Relaxed structures from a DFT study of Ca on Ga's site next to Li on Ga's site in Ga2O3 (C2/m)

They can include metastable forms and reference structures, such as a clean host or a free molecule. Learned potentials proposed many of the starting structures, and made any amorphous part.

A periodic cell (CaGa66LiO102, charge -2, net moment 1 μB), relaxed in DD-r2SCAN (26.5% exact exchange):
170
Lattice="-3.3153 -4.5262 -11.2031 -1.3831 -12.0698 5.6015 -10.7797 6.0349 -5.6015" pbc="T T T"
Ga -13.411 1.5 -15.159
O -12.935 -4.539 -13.405
O -12.97 -1.508 -13.406
O -12.954 1.51 -13.393
Ga -10.092 -0.015 -12.864
Ga -10.092 -3.032 -12.845
O -9.093 -4.529 -12.6
O -9.115 -1.522 -12.563
Ga -13.28 -3.029 -12.251
Ga -13.275 -6.046 -12.234
Ga -13.28 -0.001 -12.238
O -11.426 -6.055 -11.573
O -5.296 -4.485 -11.553
O -11.441 -2.989 -11.586
O -11.421 -0.006 -11.569
O -13.444 -7.56 -10.861
O -7.295 -6.041 -10.947
O -13.453 -4.517 -10.862
O -13.471 -1.497 -10.853
O -7.374 -3.024 -10.818
Ga -11.609 -10.583 -10.186
Ga -5.562 -6.035 -10.151
Ga -11.572 -4.526 -10.157
Ga -5.489 -3.017 -10.166
Ga -11.583 -1.517 -10.17
Ga -11.588 1.506 -10.164
Ga -11.539 -7.549 -10.13
O -9.774 -4.507 -9.871
Li -8.764 -6.03 -9.826
O -3.631 -6.036 -9.843
O -9.697 -1.533 -9.83
O -9.698 1.484 -9.843
O -9.735 -7.598 -9.727
Ga -8.747 -9.08 -9.609
Ga -8.709 -0.031 -9.565
Ga -8.739 -3.108 -9.535
O -12.039 -9.107 -9.051
O -11.957 -12.095 -9.019
O -5.848 -7.543 -8.97
O -12.062 -6.018 -9.045
O -5.805 -4.512 -8.999
O -12.004 -2.992 -9.011
O -5.82 -1.502 -9.009
O -11.941 0 -9.021
O -11.91 3.019 -9.014
O -8.213 -5.612 -8.014
O -8.107 -9.36 -7.946
O -8.264 -12.155 -7.779
O -8.269 -2.926 -7.772
O -8.245 0.029 -7.801
Ga -5.396 -10.576 -7.258
Ga -11.574 -9.09 -7.297
Ga -11.577 -6.005 -7.301
Ga -11.489 -3.005 -7.27
Ga -11.49 0.004 -7.26
Ga -5.386 -13.583 -7.244
Ga -5.32 -7.55 -7.22
Ga -5.365 -4.507 -7.243
Ga -5.397 -1.496 -7.247
Ga -11.476 3.01 -7.249
O -4.391 -12.08 -6.972
O -10.515 -10.563 -6.994
O -4.382 -9.084 -6.974
O -10.747 -7.545 -6.993
O -4.38 -6.013 -6.964
O -10.518 -4.528 -6.984
O -4.398 -2.993 -6.956
O -10.504 -1.498 -6.965
O -10.487 1.5 -6.976
O -10.491 4.519 -6.976
Ca -8.607 -7.534 -6.872
Ga -8.589 -10.612 -6.652
Ga -8.601 -13.625 -6.604
Ga -8.621 -4.403 -6.579
Ga -2.518 -3.017 -6.627
Ga -8.601 -1.455 -6.644
Ga -8.596 1.523 -6.649
O -6.7 -4.493 -5.973
O -6.715 -1.486 -5.95
O -6.722 1.512 -5.961
O -6.701 -13.588 -5.948
O -6.682 -10.61 -5.944
O -12.837 -9.087 -5.939
O -6.568 -7.527 -5.884
O -12.838 -5.996 -5.938
O -8.773 3.006 -5.253
O -8.755 -12.107 -5.239
O -8.728 -9.199 -5.215
O -8.737 -5.87 -5.214
O -2.688 -4.527 -5.236
O -8.758 -2.966 -5.223
O -2.671 -1.501 -5.243
O -8.763 0.009 -5.245
Ga -6.858 -12.07 -4.563
Ga -6.882 -9.052 -4.58
Ga -12.947 -7.544 -4.568
Ga -6.884 -6.034 -4.577
Ga -6.886 0 -4.553
Ga -6.896 3.007 -4.568
Ga -6.871 -3.003 -4.55
O -11.066 -1.515 -4.251
O -4.967 -15.077 -4.225
O -4.953 -12.079 -4.224
O -4.976 -9.062 -4.211
O -11.043 -7.553 -4.25
O -4.984 -6.019 -4.208
O -11.082 -4.52 -4.243
O -4.98 -3.006 -4.249
O -4.991 0.005 -4.246
O -11.075 1.506 -4.24
Ga -10.07 -9.084 -3.982
Ga -4.009 -7.539 -3.951
Ga -10.074 -6.025 -3.975
Ga -3.998 -1.498 -3.96
Ga -10.096 -0.002 -3.954
Ga -10.105 3.022 -3.966
Ga -3.958 -13.582 -3.944
Ga -3.977 -10.563 -3.946
Ga -4.003 -4.515 -3.935
Ga -10.096 -3.02 -3.944
O -7.187 -10.572 -3.401
O -7.254 -7.542 -3.411
O -7.191 -4.508 -3.411
O -7.215 -1.504 -3.399
O -7.236 1.504 -3.41
O -3.539 -13.575 -2.171
O -3.564 -10.553 -2.169
O -9.646 -9.055 -2.205
O -3.565 -7.533 -2.182
O -9.643 -6.035 -2.204
O -3.539 -4.505 -2.183
O -9.624 -3.024 -2.198
O -3.498 -1.512 -2.232
O -3.551 1.479 -2.168
Ga -6.785 -7.535 -1.656
Ga -6.768 -10.553 -1.641
Ga -6.768 -4.52 -1.646
Ga -6.766 -1.511 -1.623
O -5.797 -9.038 -1.35
O -5.789 -6.034 -1.375
O -11.857 -4.525 -1.374
O -5.781 -3.018 -1.358
O -5.79 -12.064 -1.347
Ga -9.985 -7.545 -1.063
Ga -3.906 -12.063 -1.02
Ga -3.905 -9.038 -1.026
Ga -3.894 -6.016 -1.036
Ga -9.965 -4.527 -1.039
Ga -3.878 -2.982 -1.012
Ga -3.881 -0.046 -1.003
O -2.027 -9.045 -0.359
O -8.122 -7.565 -0.376
O -2.024 -6.049 -0.367
O -8.109 -4.556 -0.379
O -1.985 -3.064 -0.34
O -10.166 -6.067 0.336
O -4.056 -4.545 0.34
O -4.079 -10.543 0.38
O -4.067 -7.546 0.373
Ga -2.197 -10.56 1.043
Ga -2.183 -7.55 1.026
Ga -2.204 -4.523 1.051
O -6.417 -6.089 1.309
O -6.388 -9.062 1.371
Ga -5.397 -10.56 1.68
Ga -5.398 -7.55 1.668
O -2.51 -12.075 2.191
O -2.522 -9.054 2.195
O -2.464 -6.057 2.174
Ga -2.068 -12.068 3.955

A periodic cell (CaGa66LiO102, net moment 1 μB), relaxed in r2SCAN:
170
Lattice="-3.3555 -4.5596 -11.2827 -1.3864 -12.1589 5.6413 -10.8701 6.0794 -5.6413" pbc="T T T"
Ga -13.613 1.504 -15.251
O -13.034 -4.565 -13.5
O -13.049 -1.516 -13.512
O -13.037 1.519 -13.512
Ga -10.19 -3.076 -12.935
Ga -10.184 -0.033 -12.931
O -9.19 -4.593 -12.67
O -9.202 -1.553 -12.639
Ga -13.386 -6.082 -12.333
Ga -13.394 -3.042 -12.346
Ga -7.299 -1.636 -12.26
Ga -13.401 0.004 -12.341
O -5.388 -4.558 -11.653
O -11.539 -3.025 -11.652
O -11.527 -0.008 -11.652
O -11.525 -6.079 -11.642
O -7.446 -6.078 -10.962
O -13.543 -7.628 -10.926
O -13.585 -4.552 -10.947
O -7.454 -3.069 -10.896
O -13.593 -1.508 -10.935
Ga -11.916 -10.63 -10.288
Ga -11.654 -7.552 -10.173
Ga -5.59 -6.105 -10.231
Ga -11.72 -4.533 -10.236
Ga -5.541 -3.049 -10.235
Ga -11.708 -1.511 -10.237
Ga -11.705 1.53 -10.225
O -9.832 -4.485 -9.966
O -3.675 -6.113 -9.91
O -9.802 -1.51 -9.897
O -9.786 1.521 -9.903
O -9.839 -7.493 -9.736
Ga -8.822 -6.006 -9.694
Ga -8.8 -3.023 -9.591
Ga -8.827 -0.002 -9.558
O -9.132 -10.329 -9.413
O -11.919 -12.113 -9.1
O -12.034 -9.178 -9.103
O -12.176 -6.021 -9.087
O -5.83 -4.558 -9.103
O -12.09 -3.01 -9.075
O -5.893 -1.539 -9.056
O -12.035 0.01 -9.08
O -12.035 3.053 -9.076
O -5.959 -7.624 -9.034
O -8.616 -9.732 -8.357
O -8.159 -5.776 -8.02
O -8.315 -2.97 -7.834
O -8.301 0.024 -7.814
O -8.297 -12.286 -7.716
Ga -5.463 -13.679 -7.303
Ga -5.413 -10.665 -7.312
Ga -11.654 -9.161 -7.308
Ga -5.361 -7.602 -7.287
Ga -11.663 -6.056 -7.325
Ga -5.469 -4.562 -7.317
Ga -11.575 -3.029 -7.312
Ga -5.443 -1.526 -7.284
Ga -11.552 0.009 -7.31
Ga -11.556 3.047 -7.309
Ca -8.652 -7.678 -7.103
O -4.43 -12.184 -7.019
O -10.593 -10.663 -6.995
O -4.414 -9.15 -7.038
O -10.81 -7.608 -7.021
O -4.427 -6.055 -7.03
O -10.606 -4.563 -7.048
O -4.452 -3.048 -7.016
O -10.573 -1.514 -7.016
O -10.559 1.53 -7.019
O -10.568 4.567 -7.037
Ga -8.675 -4.536 -6.713
Ga -2.556 -3.047 -6.685
Ga -8.669 -1.498 -6.663
Ga -8.652 1.543 -6.675
Ga -8.727 -10.842 -6.497
O -6.768 -13.704 -5.967
O -6.788 -10.659 -6.047
O -12.947 -9.157 -5.977
O -6.658 -7.646 -5.97
O -12.948 -6.05 -5.97
O -6.761 -4.529 -5.995
O -6.774 -1.497 -5.981
O -6.757 1.551 -5.993
O -8.819 -9.277 -5.318
O -8.823 -5.993 -5.308
O -2.717 -4.572 -5.306
O -8.835 -3.013 -5.284
O -2.713 -1.523 -5.286
O -8.826 0.023 -5.263
O -8.816 3.059 -5.283
O -8.843 -12.249 -5.189
Ga -6.977 -6.109 -4.664
Ga -6.907 -12.196 -4.552
Ga -6.932 -9.119 -4.63
Ga -13.061 -7.592 -4.595
Ga -6.947 -3.043 -4.609
Ga -6.943 -0.003 -4.574
Ga -6.901 3.053 -4.61
O -5.023 -15.178 -4.274
O -5.002 -12.169 -4.27
O -5.024 -9.138 -4.254
O -11.142 -7.597 -4.258
O -11.176 -4.552 -4.257
O -5.048 -3.037 -4.267
O -5.035 0.002 -4.269
O -11.194 1.512 -4.27
O -5.072 -6.089 -4.247
O -11.15 -1.529 -4.248
Ga -4.002 -13.682 -3.973
Ga -4.018 -10.643 -3.97
Ga -10.148 -9.125 -4.017
Ga -4.059 -7.6 -3.984
Ga -10.141 -6.064 -4.022
Ga -4.07 -4.571 -4.032
Ga -10.157 -3.05 -3.978
Ga -4.046 -1.526 -3.991
Ga -10.181 0.006 -3.979
Ga -10.18 3.02 -4.002
O -7.257 -10.652 -3.452
O -7.306 -4.574 -3.464
O -7.321 -7.607 -3.44
O -7.281 -1.535 -3.421
O -7.258 1.543 -3.439
O -3.538 -4.572 -2.294
O -3.556 -13.685 -2.195
O -3.589 -10.634 -2.188
O -9.68 -9.117 -2.227
O -3.619 -7.581 -2.198
O -9.697 -6.061 -2.219
O -9.666 -3.048 -2.207
O -3.584 -1.556 -2.224
O -3.583 1.473 -2.196
Ga -6.82 -10.636 -1.674
Ga -6.823 -7.587 -1.674
Ga -6.879 -4.595 -1.719
Ga -6.821 -1.563 -1.646
O -5.838 -12.16 -1.375
O -5.85 -9.108 -1.362
O -11.973 -4.551 -1.395
O -5.862 -3.107 -1.286
O -5.872 -6.067 -1.218
Ga -10.065 -7.602 -1.105
Ga -3.89 -6.034 -1.061
Ga -10.077 -4.542 -1.067
Ga -3.87 -3.088 -1.084
Ga -3.919 -0.056 -1.05
Ga -3.94 -12.158 -1.031
Ga -3.936 -9.109 -1.045
O -2.04 -9.114 -0.359
O -1.997 -6.123 -0.367
O -1.996 -3.002 -0.358
O -8.162 -7.556 -0.345
O -8.138 -4.618 -0.323
O -3.991 -4.551 0.212
O -10.325 -6.095 0.327
O -4.113 -10.62 0.369
O -4.074 -7.597 0.365
Li -5.718 -4.274 0.654
Ga -2.163 -7.598 1.014
Ga -2.266 -4.565 1.049
Ga -2.217 -10.634 1.053
O -6.369 -9.058 1.406
Ga -5.439 -10.641 1.673
Ga -5.207 -7.681 1.79
O -2.567 -12.159 2.207
O -2.593 -9.101 2.207
O -2.571 -6.103 2.21
Ga -2.09 -12.158 3.973

A periodic cell (CaGa66LiO102, charge -1), relaxed in r2SCAN:
170
Lattice="-3.3555 -4.5596 -11.2827 -1.3864 -12.1589 5.6413 -10.8701 6.0794 -5.6413" pbc="T T T"
Ga -13.566 1.507 -15.249
O -13.041 -4.568 -13.499
O -13.057 -1.519 -13.502
O -13.041 1.517 -13.493
Ga -10.193 -3.08 -12.939
Ga -10.222 -0.057 -12.93
O -9.186 -4.588 -12.672
O -9.209 -1.56 -12.645
Ga -13.389 -6.088 -12.329
Ga -13.402 -3.047 -12.34
Ga -13.413 0.001 -12.327
O -11.542 -3.03 -11.653
O -11.524 -6.071 -11.648
O -5.376 -4.556 -11.65
O -11.553 -0.028 -11.632
O -7.435 -6.07 -10.957
O -13.544 -7.615 -10.926
O -13.589 -4.554 -10.941
O -7.448 -3.064 -10.901
Ga -11.817 -10.616 -10.228
Ga -11.636 -7.569 -10.18
Ga -5.574 -6.102 -10.23
Ga -11.718 -4.538 -10.238
Ga -5.529 -3.047 -10.237
Ga -11.712 -1.512 -10.233
Ga -11.707 1.53 -10.218
Li -8.82 -8.948 -10.077
O -9.827 -4.476 -9.969
O -3.656 -6.102 -9.903
O -9.798 -1.503 -9.9
O -9.8 1.525 -9.853
O -9.821 -7.488 -9.776
Ga -8.82 -5.997 -9.699
Ga -8.793 -3.014 -9.596
Ga -8.809 0.008 -9.587
O -9.496 -10.507 -9.389
O -11.997 -12.141 -9.084
O -12.089 -9.148 -9.08
O -12.157 -6.026 -9.09
O -5.832 -4.556 -9.1
O -12.081 -3.015 -9.075
O -5.895 -1.533 -9.067
O -12.044 0.007 -9.073
O -12.04 3.054 -9.066
O -5.949 -7.624 -9.037
O -8.729 -9.764 -8.34
O -8.167 -5.798 -8.015
O -8.312 -2.982 -7.835
O -8.3 0.019 -7.829
O -8.265 -12.316 -7.747
Ga -5.449 -13.688 -7.3
Ga -5.422 -10.668 -7.317
Ga -11.642 -9.173 -7.3
Ga -5.369 -7.605 -7.283
Ga -11.657 -6.064 -7.326
Ga -5.469 -4.56 -7.313
Ga -11.57 -3.035 -7.311
Ga -5.445 -1.524 -7.294
Ga -11.547 0.005 -7.31
Ga -11.552 3.049 -7.302
Ca -8.653 -7.737 -7.136
O -4.43 -12.183 -7.017
O -4.42 -9.152 -7.037
O -10.807 -7.612 -7.012
O -4.434 -6.058 -7.028
O -10.602 -4.569 -7.047
O -4.453 -3.045 -7.02
O -10.566 -1.52 -7.022
O -10.559 1.529 -7.012
O -10.555 4.565 -7.023
O -10.68 -10.703 -6.899
Ga -8.671 -4.554 -6.708
Ga -2.556 -3.044 -6.679
Ga -8.662 -1.503 -6.669
Ga -8.65 1.54 -6.686
Ga -8.682 -13.783 -6.634
Ga -8.756 -10.811 -6.624
O -6.797 -10.656 -6.063
O -6.756 -13.713 -5.968
O -12.953 -9.15 -5.966
O -6.666 -7.646 -5.972
O -12.946 -6.052 -5.971
O -6.759 -4.532 -5.987
O -6.772 -1.499 -5.988
O -6.758 1.543 -5.998
O -8.829 -9.284 -5.321
O -2.734 -7.6 -5.286
O -8.816 -5.994 -5.296
O -2.725 -4.57 -5.294
O -8.828 -3.022 -5.28
O -2.715 -1.517 -5.28
O -8.827 0.018 -5.274
O -8.812 3.052 -5.286
O -8.843 -12.23 -5.232
Ga -6.926 -12.184 -4.585
Ga -6.953 -9.127 -4.648
Ga -13.059 -7.598 -4.593
Ga -6.981 -6.108 -4.642
Ga -6.948 -3.055 -4.588
Ga -6.939 -0.003 -4.588
Ga -6.903 3.052 -4.603
O -5.008 -15.186 -4.266
O -5.013 -12.171 -4.272
O -5.038 -9.142 -4.255
O -5.069 -6.092 -4.252
O -11.164 -4.562 -4.258
O -5.044 -3.031 -4.275
O -11.14 -1.536 -4.259
O -5.033 0.009 -4.265
O -11.179 1.516 -4.27
O -11.141 -7.602 -4.249
Ga -3.999 -13.679 -3.972
Ga -4.031 -10.645 -3.969
Ga -10.14 -9.128 -4.013
Ga -4.069 -7.607 -3.976
Ga -10.133 -6.075 -4.012
Ga -4.076 -4.57 -4.015
Ga -10.153 -3.057 -3.975
Ga -4.045 -1.52 -3.979
Ga -10.178 0.001 -3.982
Ga -10.168 3.025 -3.997
O -7.265 -10.656 -3.458
O -7.328 -7.618 -3.442
O -7.277 -4.575 -3.422
O -7.292 -1.526 -3.432
O -7.27 1.533 -3.442
O -3.543 -4.573 -2.279
O -3.568 -13.678 -2.19
O -3.591 -10.635 -2.188
O -9.67 -9.11 -2.219
O -3.609 -7.59 -2.197
O -9.688 -6.069 -2.211
O -9.668 -3.052 -2.203
O -3.568 -1.555 -2.217
O -3.577 1.469 -2.197
Ga -6.823 -10.638 -1.682
Ga -6.824 -7.594 -1.678
Ga -6.825 -4.58 -1.654
Ga -6.827 -1.549 -1.658
O -5.841 -12.16 -1.373
O -5.848 -9.116 -1.368
O -11.953 -4.558 -1.382
O -5.851 -6.091 -1.255
O -5.836 -3.063 -1.346
Ga -10.045 -7.595 -1.075
Ga -3.89 -3.089 -1.063
Ga -3.911 -0.053 -1.052
Ga -3.942 -12.155 -1.026
Ga -3.935 -9.108 -1.035
Ga -3.894 -6.044 -1.046
Ga -10.048 -4.553 -1.048
O -2.033 -9.124 -0.361
O -1.99 -6.129 -0.369
O -1.991 -3 -0.351
O -8.136 -7.553 -0.324
O -8.137 -4.604 -0.311
O -3.983 -4.558 0.221
O -10.268 -6.094 0.349
O -4.109 -10.622 0.372
O -4.068 -7.607 0.37
Ga -2.166 -7.608 1.02
Ga -2.25 -4.57 1.045
Ga -2.206 -10.642 1.053
O -6.381 -9.059 1.401
Ga -5.44 -10.623 1.674
Ga -5.274 -7.607 1.763
O -2.554 -12.164 2.212
O -2.555 -9.119 2.207
O -2.531 -6.108 2.198
Ga -2.074 -12.16 3.978

A periodic cell (CaGa66LiO102, charge -2, net moment 1 μB), relaxed in r2SCAN:
170
Lattice="-3.3555 -4.5596 -11.2827 -1.3864 -12.1589 5.6413 -10.8701 6.0794 -5.6413" pbc="T T T"
Ga -13.534 1.51 -15.265
O -13.041 -4.573 -13.495
O -13.072 -1.524 -13.496
O -13.061 1.519 -13.488
Ga -10.188 -0.014 -12.959
Ga -10.185 -3.054 -12.94
O -9.183 -4.562 -12.669
O -9.203 -1.532 -12.654
Ga -13.391 -6.09 -12.318
Ga -13.397 -3.053 -12.332
Ga -13.398 -0.002 -12.326
O -11.532 -3.025 -11.654
O -11.522 -6.092 -11.645
O -5.348 -4.517 -11.637
O -11.523 -0.009 -11.647
O -7.364 -6.087 -11.027
O -13.557 -7.612 -10.939
O -13.571 -4.552 -10.936
O -7.444 -3.049 -10.896
O -13.585 -1.514 -10.931
Ga -11.715 -10.664 -10.257
Ga -11.635 -7.611 -10.199
Ga -5.614 -6.08 -10.226
Ga -11.672 -4.563 -10.22
Ga -5.538 -3.036 -10.241
Ga -11.682 -1.528 -10.238
Ga -11.691 1.518 -10.235
Li -8.822 -6.097 -9.879
O -3.668 -6.084 -9.91
O -9.84 -4.56 -9.901
O -9.78 -1.549 -9.898
O -9.785 1.497 -9.913
O -9.818 -7.66 -9.793
Ga -8.831 -9.159 -9.679
Ga -8.803 -3.126 -9.591
Ga -8.791 -0.03 -9.63
O -12.073 -12.187 -9.085
O -12.151 -9.175 -9.114
O -12.161 -6.065 -9.104
O -5.855 -4.543 -9.072
O -12.108 -3.017 -9.075
O -5.885 -1.513 -9.075
O -12.051 0 -9.085
O -12.025 3.042 -9.078
O -5.919 -7.597 -9.034
O -8.32 -5.62 -8.095
O -8.174 -9.423 -8.006
O -8.312 0.03 -7.855
O -8.332 -12.241 -7.833
O -8.329 -2.935 -7.823
Ga -5.435 -13.681 -7.298
Ga -5.446 -10.654 -7.311
Ga -11.671 -9.153 -7.349
Ga -5.37 -7.606 -7.275
Ga -11.667 -6.049 -7.347
Ga -5.423 -4.544 -7.301
Ga -11.594 -3.021 -7.318
Ga -5.449 -1.508 -7.301
Ga -11.589 0.008 -7.312
Ga -11.572 3.034 -7.303
O -4.433 -12.168 -7.022
O -10.607 -10.64 -7.047
O -4.423 -9.15 -7.025
O -10.832 -7.602 -7.033
Ca -8.677 -7.562 -6.964
O -4.422 -6.058 -7.018
O -10.626 -4.55 -7.014
O -4.444 -3.018 -7.009
O -10.597 -1.505 -7.014
O -10.577 1.513 -7.027
O -10.58 4.554 -7.027
Ga -8.678 -13.722 -6.652
Ga -8.667 -10.681 -6.704
Ga -2.548 -3.04 -6.677
Ga -8.68 -1.463 -6.687
Ga -8.671 1.536 -6.7
Ga -8.701 -4.445 -6.646
O -6.761 -13.687 -5.989
O -6.744 -10.685 -5.987
O -12.944 -9.154 -5.979
O -12.946 -6.042 -5.976
O -6.76 -4.531 -6.015
O -6.773 -1.496 -5.988
O -6.782 1.522 -6.002
O -6.635 -7.581 -5.934
O -8.831 -12.194 -5.279
O -8.806 -9.252 -5.268
O -8.814 -5.922 -5.259
O -2.716 -4.564 -5.276
O -8.833 -2.991 -5.265
O -2.702 -1.514 -5.285
O -8.839 0.009 -5.282
O -8.847 3.027 -5.294
Ga -6.92 -12.157 -4.594
Ga -6.949 -9.114 -4.62
Ga -13.054 -7.599 -4.599
Ga -6.949 -6.078 -4.615
Ga -6.934 -3.028 -4.584
Ga -6.945 -0.002 -4.586
Ga -6.955 3.028 -4.602
O -5.006 -15.187 -4.257
O -5 -12.168 -4.253
O -11.138 -7.607 -4.272
O -11.176 -4.554 -4.261
O -5.027 -3.031 -4.278
O -11.157 -1.528 -4.276
O -5.037 0.003 -4.27
O -11.166 1.516 -4.264
O -5.025 -9.128 -4.242
O -5.031 -6.066 -4.24
Ga -3.992 -13.68 -3.97
Ga -4.019 -10.639 -3.971
Ga -10.149 -9.147 -4.015
Ga -4.048 -7.596 -3.978
Ga -10.154 -6.07 -4.005
Ga -4.042 -4.551 -3.963
Ga -10.176 -3.045 -3.97
Ga -4.036 -1.513 -3.988
Ga -10.18 -0.003 -3.975
Ga -10.184 3.042 -3.989
O -7.259 -10.646 -3.429
O -7.325 -7.597 -3.44
O -7.262 -4.543 -3.437
O -7.284 -1.516 -3.422
O -7.305 1.512 -3.434
O -3.561 -13.675 -2.187
O -3.586 -10.63 -2.185
O -9.714 -9.121 -2.224
O -3.586 -7.59 -2.198
O -9.709 -6.079 -2.221
O -3.561 -4.54 -2.201
O -9.686 -3.044 -2.211
O -3.522 -1.524 -2.25
O -3.578 1.49 -2.181
Ga -6.824 -10.63 -1.659
Ga -6.841 -7.59 -1.674
Ga -6.823 -4.553 -1.662
Ga -6.82 -1.523 -1.638
O -5.838 -12.153 -1.36
O -5.846 -9.105 -1.363
O -5.836 -6.079 -1.389
O -11.947 -4.556 -1.385
O -5.827 -3.041 -1.367
Ga -10.062 -7.6 -1.076
Ga -3.938 -12.152 -1.028
Ga -3.94 -9.104 -1.033
Ga -3.927 -6.061 -1.045
Ga -10.041 -4.56 -1.05
Ga -3.907 -3.005 -1.023
Ga -3.908 -0.048 -1.013
O -2.049 -9.108 -0.355
O -8.185 -7.622 -0.379
O -2.041 -6.092 -0.366
O -8.17 -4.589 -0.379
O -1.999 -3.087 -0.34
O -10.243 -6.111 0.335
O -4.088 -4.579 0.339
O -4.112 -10.622 0.38
O -4.1 -7.6 0.374
Ga -2.2 -7.606 1.036
Ga -2.213 -10.638 1.053
Ga -2.22 -4.557 1.06
O -6.468 -6.142 1.318
O -6.437 -9.133 1.382
Ga -5.436 -10.641 1.694
Ga -5.439 -7.611 1.682
O -2.541 -12.163 2.207
O -2.552 -9.12 2.212
O -2.487 -6.102 2.19
Ga -2.074 -12.154 3.978
